Computed values

We ran HSE06 hybrid DFT on ScVNb2O8 in #21 and found that its net magnetic moment μ is 0.17 μ_B/atom.